{"compound": "amorphous InGaZnO4 generated with a cooling rate of 3 K/ps", "system": "Zn atom (bonded to 4 O at 1.93 to 2.03 Å), melt-quench model no. 2, without defects", "method": "r2SCAN with semicore states", "remark": "such values missed their lab check; a learned potential made the glass", "zinc-67 quadrupolar coupling C_Q [MHz]": 15.1}
{"compound": "amorphous indium gallium zinc oxide with an atomic ratio of In:Ga:Zn = 1:3:2", "system": "Zn atom (bonded to 4 O; 3.07 Å from the defect) at an O vacancy holding two H (charge +2; as one H on metal and a hydroxyl; the missing O was bonded to 1 In, 1 Ga and 2 Zn; nearest metals Ga at 1.7 Å, Zn at 2.1 Å, Zn at 2.3 Å, In at 2.8 Å and Ga at 3.5 Å)", "method": "r²SCAN", "remark": "such values missed their lab check; a learned potential made the glass", "zinc-67 quadrupolar coupling C_Q [MHz]": 32.8, "quadrupolar asymmetry parameter ηQ": 0.65}
{"compound": "amorphous indium gallium zinc oxide with an atomic ratio of In:Ga:Zn = 4:2:3", "system": "Zn atom (bonded to 4 O at 1.91 to 2.08 Å), melt-quench model no. 5, without defects", "method": "LAK on r2SCAN geometries", "remark": "such values missed their lab check; a learned potential made the glass", "zinc-67 quadrupolar coupling C_Q [MHz]": -19.5}
{"compound": "amorphous indium gallium zinc oxide with an atomic ratio of In:Ga:Zn = 1:1:4", "system": "Zn atom (neighbours O at 1.93, 1.97 and 2.00 Å; H at 1.65 Å; nearest metal Zn at 2.94 Å; 1.65 Å from the defect) at an O vacancy holding one H (charge -1; as H on metal; the missing O was bonded to 4 Zn; nearest metals Zn at 1.9 Å, Zn at 2.1 Å, Zn at 2.1 Å, Zn at 2.8 Å and Zn at 3.0 Å)", "method": "LAK on r2SCAN geometries", "remark": "such values missed their lab check; a learned potential made the glass; it may ionize in a larger cell; metals trap two of the electrons, and in HSE06 such forms are almost never as stable as charge +1", "zinc-67 quadrupolar coupling C_Q [MHz]": -10.5, "quadrupolar asymmetry parameter ηQ": 0.50}
{"compound": "amorphous ternary oxide containing gallium and zinc in a mole ratio of 1 to 2", "system": "Zn atom (bonded to 4 O; 3.71 Å from the defect) at interstitial H (charge -1; as a hydroxyl; nearest metals Ga at 2.3 Å, Ga at 2.5 Å, Ga at 2.6 Å, Zn at 3.1 Å and Zn at 3.1 Å)", "method": "LAK on r2SCAN geometries", "remark": "such values missed their lab check; a learned potential made the glass; metals trap two of the electrons, and in HSE06 such forms are almost never as stable as charge +1", "zinc-67 quadrupolar coupling C_Q [MHz]": 15.9}
{"compound": "amorphous indium gallium zinc oxide with an atomic ratio of In:Ga:Zn = 2:1:3", "system": "Zn atom (bonded to 6 O; 2.50 Å from the defect) at interstitial H (charge -1; as a hydroxyl; nearest metals Zn at 2.5 Å, Zn at 2.5 Å, Zn at 2.6 Å, In at 2.7 Å and In at 2.7 Å)", "method": "HSE06 on r2SCAN geometries", "remark": "such values missed their lab check; a learned potential made the glass; metals trap two of the electrons, and in HSE06 such forms are almost never as stable as charge +1; includes a lasting rearrangement of the glass", "zinc-67 quadrupolar coupling C_Q [MHz]": -11.5}
{"compound": "amorphous Ga-Zn oxide (Ga:Zn = 1:5)", "system": "Zn atom (bonded to 4 O at 1.92 to 2.10 Å), defect-free, quenched sample 2", "method": "r2SCAN with semicore states", "remark": "such values missed their lab check; a learned potential made the glass", "zinc-67 quadrupolar coupling C_Q [MHz]": 23.9}
{"compound": "amorphous In-Ga-Zn oxide (In:Ga:Zn = 1:1:2)", "system": "Zn atom (neighbours O at 1.88, 1.91 and 2.00 Å; H at 1.80 Å; nearest metal In at 3.05 Å; 1.8 Å from the defect) at an O vacancy holding two H (charge +2; as one H on metal and a hydroxyl; the missing O was bonded to 1 In, 1 Ga and 2 Zn; nearest metals In at 2.0 Å, Zn at 2.2 Å, Zn at 2.4 Å, Ga at 2.6 Å and Zn at 3.5 Å)", "method": "HSE06 on r2SCAN geometries", "remark": "such values missed their lab check; a learned potential made the glass; includes a lasting rearrangement of the glass", "zinc-67 quadrupolar coupling C_Q [MHz]": -29.1, "quadrupolar asymmetry parameter ηQ": 0.28}
{"compound": "amorphous In-Zn oxide (In:Zn = 1:3)", "system": "Zn atom (bonded to 4 O; to 5 O without the defect; 2.39 Å from the defect) at an O vacancy holding one H (charge -1; as H on metal; the missing O was bonded to 2 In and 2 Zn; nearest metals Zn at 1.8 Å, In at 2.0 Å, In at 2.3 Å, Zn at 2.4 Å and Zn at 3.3 Å)", "method": "HSE06 on r2SCAN geometries", "remark": "such values missed their lab check; a learned potential made the glass; it may ionize in a larger cell; metals trap two of the electrons, and in HSE06 such forms are almost never as stable as charge +1", "zinc-67 quadrupolar coupling C_Q [MHz]": -26.4}
{"compound": "amorphous indium gallium zinc oxide with an atomic ratio of In:Ga:Zn = 1:3:6", "system": "Zn atom (bonded to 3 O; to 4 O without the defect; 1.75 Å from the defect) at an O vacancy (charge 0; the missing O was bonded to 1 In and 2 Zn; nearest metals Zn at 1.6 Å, Zn at 1.7 Å, In at 1.9 Å, Zn at 3.0 Å and Zn at 3.0 Å)", "method": "r²SCAN", "remark": "such values missed their lab check; a learned potential made the glass; the sign means little, as η is near 1", "zinc-67 quadrupolar coupling C_Q [MHz]": 14.2, "quadrupolar asymmetry parameter ηQ": 0.97}
{"compound": "amorphous ternary oxide containing indium and zinc in a mole ratio of 1 to 1", "system": "Zn atom (bonded to 4 O; 3.41 Å from the defect) at an O vacancy holding one H (charge +1; as H on metal; the missing O was bonded to 2 In and 1 Zn; nearest metals Zn at 1.9 Å, In at 1.9 Å, In at 2.1 Å, Zn at 3.4 Å and Zn at 3.5 Å)", "method": "LAK on r2SCAN geometries", "remark": "such values missed their lab check; a learned potential made the glass", "zinc-67 quadrupolar coupling C_Q [MHz]": 20.2}
{"compound": "amorphous ternary oxide containing indium and zinc in a mole ratio of 1 to 5", "system": "Zn atom (bonded to 3 O and 1 H; to 4 O without the defect; 1.81 Å from the defect) at an O vacancy holding one H (charge +1; as H on metal; the missing O was bonded to 4 Zn; nearest metals Zn at 2.0 Å, Zn at 2.1 Å, Zn at 2.2 Å, Zn at 2.6 Å and Zn at 3.6 Å)", "method": "HSE06 on r2SCAN geometries", "remark": "such values missed their lab check; a learned potential made the glass; includes a lasting rearrangement of the glass", "zinc-67 quadrupolar coupling C_Q [MHz]": -26.4}
{"compound": "amorphous Ga-Zn oxide (Ga:Zn = 1:1)", "system": "Zn atom (bonded to 4 O; 2.59 Å from the defect) at interstitial H (charge -1; as a hydroxyl; nearest metals Ga at 2.5 Å, Ga at 2.5 Å, Zn at 2.5 Å, Zn at 2.6 Å and Zn at 2.8 Å)", "method": "r²SCAN", "remark": "such values missed their lab check; a learned potential made the glass; metals trap two of the electrons, and in HSE06 such forms are almost never as stable as charge +1", "zinc-67 quadrupolar coupling C_Q [MHz]": 24.2, "quadrupolar asymmetry parameter ηQ": 0.38}
{"compound": "amorphous indium gallium zinc oxide with an atomic ratio of In:Ga:Zn = 2:1:2", "system": "Zn atom (bonded to 4 O; 3.80 Å from the defect) at an O vacancy (charge 0; the missing O was bonded to 3 In and 1 Ga; nearest metals Ga at 1.8 Å, In at 2.0 Å, In at 2.4 Å, In at 2.5 Å and Ga at 3.5 Å)", "method": "LAK on r2SCAN geometries", "remark": "such values missed their lab check; a learned potential made the glass", "zinc-67 quadrupolar coupling C_Q [MHz]": 25.0}
{"compound": "amorphous In-Zn oxide (In:Zn = 1:2)", "system": "Zn atom (bonded to 4 O; 2.44 Å from the defect) at an O vacancy holding two H (charge +2; as one H on metal and a hydroxyl; the missing O was bonded to 2 In and 2 Zn; nearest metals Zn at 2.0 Å, In at 2.1 Å, In at 2.6 Å, Zn at 3.0 Å and Zn at 3.0 Å)", "method": "HSE06 on r2SCAN geometries", "remark": "such values missed their lab check; a learned potential made the glass", "zinc-67 quadrupolar coupling C_Q [MHz]": 21.0}